hexagonal La2O3 (space group P-3m1), Al–Y complex (Al_La–Y_La), charge -1, spin 1/2, about Cs symmetry, nucleus: La with 7 O at 2.36 to 2.72 Å, 6.96 Å from the atom with the most spin by HSE06 hybrid DFT (remark: the isotropic part lacks core polarization) => A_iso(¹³⁹La) 12.3 MHz, axial component T of the ¹³⁹La A-tensor (A∥ = a_iso + 2T) -0.28 MHz